DFT (r2SCAN) predicts that cadmium on the germanium site in GeNiPd [#129] (on 1 of 8 sublattice sites) has an electronic DOS in a window of about ±0.4 eV centered on the Fermi energy of 0.262 states/eV per atom.

hybrid DFT (HSE06) predicts that tellurium on the copper site in La₂CuO₄ (lanthanum copper oxide) [#64] (on 1 of 4 sublattice sites) has an electronic DOS in a window of about ±0.4 eV centered on the Fermi energy of 0.087 states/eV per atom.

hybrid DFT (HSE06) predicts that a neutral vacant oxygen site (next to 3 In and 1 Zn) in AlIn₃O₈Zn₂ [#166] (28-atom supercell, referenced to the pure elements) has an E_form of 4.2 eV.

DFT (r2SCAN) gives Au₇PtTi [#44] a volume of 17 Å³/atom.

DFT (r2SCAN) predicts that a Ba₃O₂(110) slab [#109] (5.5 Å slab) has a workfunction of 2.3 eV.

r2SCAN+rVV10 gives AuBr₆Cs₂Mn [#139] a maximum atom-resolved spin moment of 3.987 μB.

SOGGA predicts that a neutral vacant molybdenum site in MnMoVW [#216] (32 atoms per supercell) (remark: doubtful) has a total magnetization of the cell of 0.227 μB and a maximum atom-resolved spin moment of 0.120 μB.

DFT (r2SCAN) gives Cu₂InSc₂ [#127] a cell length a of 7.181 Å, a lattice parameter c of 3.474 Å, a mass density of 6.151 g cm⁻³, a mean NN distance of 2.666 Å and a closest atom–atom distance of 2.507 Å.